Calculated properties

DFT-PBEsol gives a neutral manganese vacancy defect in AgMnO2 (C2/m) (36-atom supercell) (remark: not the ground state; doubtful: the moment doesn't fit the electron count, so bands are partly filled on this k-mesh) a mean density of states in a window of roughly ±0.4 eV centred on E_F of 0.310 states/eV per atom, a spin polarization near the Fermi level of -15.80 %, a cell spin magnetic moment of 27.28 μB and a maximum spin magnetic moment on a single atom of 3.270 μB.
rev-vdW-DF2 predicts that chromium on the molybdenum site in Mo3Al2C (P4132) (on 1 of 12 sublattice sites) has a mean density of states in a window of roughly ±0.4 eV centred on E_F of 0.657 states/eV per atom, a spin polarization near the Fermi level of 5.24 %, a cell spin magnetic moment of 1.517 μB and a maximum spin magnetic moment on a single atom of 1.390 μB.